* KNa2PO3S in Cm, neutral P vacancy, 32-atom cell: HSE06 calculated largest gap near EF 3.740 eV, calculated occupied-unoccupied gap 0.697 eV, net spin magnetization integrated over the cell 1 Bohr magnetons, maximum atom-resolved spin moment 0.029 Bohr magnetons
* BaCa2Mg2In2 in #166, (11-20) slab, 7.6 Å thick: r2SCAN surface energy γ 0.71 J/m²
* LaSnSe in P4/nmm, (100) surface, 12.5 Å film: HSE12 calculated E_gap 0.00 eV
* Sc3Pd2Ga4 in #174: optB88-vdW (remark: doubtful: it includes the strain energy of another functional's geometry) formation energy per atom -0.78 eV per atom